r²SCAN run on As2 Ba2 Ir2 N1 in P-1, triclinic finished: bulk elastic modulus = 74 GPa
r²SCAN+rVV10 run on In1 Sb2 Te4 in R-3m, rhombohedral (remark: metallic, and in good metals electrons carry most of the heat) finished: κ_e at 300 K (Wiedemann–Franz, r2SCAN) = 2.8 W/m-K, Pugh's ratio B/G = 2.44, longitudinal wave velocity = 2.88 km/s, shear-wave speed c_s = 1.48 km/s, mean sound velocity v_m = 1.66 km/s, Debye temperature θ_D = 156 K, minimum phonon thermal conductivity = 0.32 W/m-K